| formula | symmetry | case | method | formation energy [eV per atom] | measured |
|---|---|---|---|---|---|
| CuZn2Al | R3m, No. 160 | spin-paired calculation | r²SCAN | 0.0 | - |
| Y8Ta8N16H | P-6m2, No. 187 | spin-paired calculation | r²SCAN | -1.5 | - |
| Ta7Nb2InS2 | P4/mmm, No. 123 | - | r²SCAN | -0.4 | - |
| HfPo2 | Immm, No. 71 | - | r2SCAN+D4 | -0.5 | - |
| Sr8O7 | Cmme, No. 67 | - | r2SCAN+rVV10 | -2.8 | - |
| ZnAs2O4 | P42/mbc | - | r²SCAN | -1.4 | - |
| TlO(NO3) | Aem2, No. 39 | - | rev-vdW-DF2 | -0.5 | - |
| NaAu5 | P6/mmm, No. 191 | - | r²SCAN | -0.2 | - |
| TiSiS | P4/nmm | - | r2SCAN+rVV10 | -1.1 | - |
| SnBr2F2 | I4/mmm, No. 139 | - | rev-vdW-DF2 | -1.6 | - |
| Ac2Mg2O5 | Ima2, No. 46 | - | r2SCAN+U | -3.3 | - |
| CsSc12Se15 | P-62m, No. 189 | - | r²SCAN | -1.9 | - |
| ZrWCo4 | F-43m, No. 216 | - | r²SCAN | 0.0 | - |
| BeAl2SiN4 | I-4, No. 82 | - | r²SCAN | -1.5 | - |
| TaMo5N9 | Cm, No. 8 | - | r²SCAN | -0.7 | - |
| Pr4Cu2Te3 | C2/m | - | r²SCAN | -1.2 | - |
| Mg2TiSnAs4 | I-42m, No. 121 | - | HSE06+D3 | -0.4 | - |
| FeRhSn | F-43m, No. 216 | - | r²SCAN | -0.1 | - |
| SrPb2Cd2S3F4 | C2 | - | r²SCAN | -2.0 | - |
| L12 TaAl3 | - | - | r²SCAN | -0.2 | TaAl3 (I4/mmm): formation enthalpy -95.3 kJ/mol (298 K, Knudsen effusion mass spectrometry) |
| HfN | P6_3/mmc, No. 194 | - | PBEsol | -1.9 | HfN (B1, Fm-3m): formation enthalpy -88.2 kcal/mol, or -1.91 eV/atom (298 K) |
| RbInO2 | R-3m | - | HSE06 | -1.5 | - |
| Hf3Zr3Os4Hg3H | Imm2 | no spin | r²SCAN | -0.4 | - |
| SnSi7 | P-43m | - | r²SCAN | 0.1 | - |
| LiB18N18 | C2/m, No. 12 | - | r2SCAN+D4 | -1.3 | - |
| Sc5Al3 | P6_3/mcm, No. 193 | - | r²SCAN | -0.3 | - |
| Sc5Hg2B8 | P-3m1, No. 164 | - | r²SCAN | -0.8 | - |
| Mg2InSbN4 | Pmn2_1, No. 31 | - | r²SCAN | -0.4 | - |
| Ti2AlC MAX phase | - | - | r²SCAN | -0.8 | - |
| Fr6AlSb3 | P2_1/m, No. 11 | - | r2SCAN+rVV10 | -0.6 | - |
| HfSb | P213 | - | r²SCAN | -0.6 | - |
| Hf3Zr6Pb2C6 | P-31m, No. 162 | - | r²SCAN | -0.8 | - |